According to r2SCAN, an O atom (bonded to 2 Ga and 2 Zn; 3.36 Å from the defect) at an O vacancy (charge +2; the missing O was bonded to 2 Ga and 1 Zn; nearest metals Ga at 2.3 Å, Zn at 2.4 Å, Ga at 2.4 Å, Ga at 3.1 Å and In at 3.5 Å) in InGaZnO4 in the amorphous state (remark: such values missed their lab check; a learned potential made the glass) has a ¹⁷O quadrupole coupling constant (C_Q) of 3.36 MHz and an EFG asymmetry parameter η of 0.41.